Compound & Case & Method & Remark & ⁶⁷Zn quadrupole coupling constant (C_Q) [MHz] & η (EFG) \\
\hline
amorphous InGaZnO4 (cooled at 270 K/ps) & Zn atom (bonded to 4 O; to 5 O without the defect; 2.21 Å from the defect) at interstitial H (charge -1; as a hydroxyl; nearest metals Zn at 2.2 Å, Zn at 2.3 Å, In at 2.5 Å, In at 2.6 Å and In at 2.7 Å) & DFT (r2SCAN) & such values missed their lab check; a learned potential made the glass; metals trap two of the electrons, and in HSE06 such forms are almost never as stable as charge +1; includes a lasting rearrangement of the glass & -21.5 & 0.63 \\